| Formula | Space group | Method | Theoretical smallest direct gap [eV] |
|---|---|---|---|
| rhombohedral Cd₂Mg₅S₄Se₃ | R3m | HSE06 | 2.371 |
| ZrTiPd2Si2 | P-4m2 | rSCAN | 0.840 |
| triclinic C₂₂H₂₄O₄ | P1̄ | DD-r2SCANH | 5.183 |
| orthorhombic Au₂CdPbS₄ | Pmn2₁ | TPSSh | 0.940 |